Simulation summary

Rb6MgO4 [P63mc] by r2SCAN → in-plane (ab) electron effective mass 0.53 m0, m_e* along c 0.54 m0
PbNaCsS2 [C2/m] by r2SCAN+rVV10 → electron effective mass along [010] 0.46 m0, electron effective mass at 8° from the c axis 1.3 m0, effective mass of conduction electrons along a direction inclined 8° to the reciprocal lattice vector a* 3.3 m0